Calculated properties

Ga$_3$Pt$_4$Y$_2$Ge in No. 115 was studied in r²SCAN, where its resistivity times mean free path along worst axis equals 84.7 ×10⁻¹⁶ Ω m².
Within r²SCAN, SnGa$_2$Au$_4$Sr in No. 166 is found to have a nearest neighbours (Au–Ga) of 2.56 Å, a nearest neighbours (Au–Sn) of 2.90 Å and a nearest neighbours (Sr–Au) of 3.28 Å.
Within r²SCAN, Cu3Au-type InLa$_3$ is found to have a shear modulus of 23.3 GPa, a Young's modulus of 57.6 GPa, a Poisson ratio of 0.24, a density of 6.73 g/cm³, a hydrostatic bulk modulus of 36.3 GPa and a universal anisotropy index of 0.14.
Within r²SCAN, SnGa$_4$Zn$_3$Sr$_2$ in No. 115 is found to have a resistivity times mean free path along worst axis of 56.4 ×10⁻¹⁶ Ω m².